Simulation summary

At the r²SCAN+rVV10 level, Sr(OH)₂·H₂O (Pm, No. 6) shows a calculated E_g (direct) of 5.23 eV.

According to GGA-PBE, Nb₄WSi₃ (I4/mcm, No. 140) has a density of 8.41 g/cm3, an energy relative to competing phases of -13 meV/atom, an atomization energy per atom of 6.85 eV atom⁻¹ and a Fermi-level density of states of 0.71 per eV per atom.

According to PBEsol+DMFT at 600 K with a fixed double counting, paramagnetic, VCrB₂ (Amm2, No. 38) has a DMFT spectral gap in the paramagnetic state of 0.0 eV, a ratio of the DMFT effective mass to the band mass of 1.2, a γ_DMFT per f.u. of 6.9 mJ/(mol K²), an instantaneous local moment (DFT+DMFT) of 1.87 μB and a long-time local moment from DMFT of 0.1 μB.

At the r²SCAN level, NiNbTe₂ (Pmna, No. 53) shows a net magnetization of 0.0 μ_B/atom.

At the r²SCAN level, Sc₂Cl₃ (P6₃22, No. 182) shows an average volume per atom of 20 Å3/atom.

According to DD-r²SCANH with spin-orbit coupling, Rb₂PbO₃ (Pnma, No. 62) has a smallest vertical gap relative to the band gap E_g, both from DD-r2SCANH of 0.00 eV.

At the GGA-PBEsol level, BiPt3Se5 (P31c) shows a formation energy of -0.4 eV atom⁻¹.

At the GGA-PBE level, Er₃Mg₂ (I4/mmm, No. 139) (NSP calculation) shows a density of 6.63 g/cm3 and a Fermi-level density of states of 1.34 per eV per atom.

At the the RPA on formation and cohesion (on PBEsol's orbitals) level, Sc2Pt2Sn (P3m1) (remark: from white Sn) shows a formation energy from exact exchange plus RPA correlation (EXX+RPA) of -1.14 eV atom⁻¹.

At the r²SCAN level, Fe₂Ge₂Se₇ (C2, No. 5) shows a net magnetization of 0.0 μ_B/atom.

According to r²SCAN, Au₄Al (F4̄3m, No. 216) has a net magnetization of 0.0 μ_B/atom.

At the r²SCAN level, Li₂CaNi₉ (R3̄m, No. 166) shows a formation energy of 0.0 eV atom⁻¹.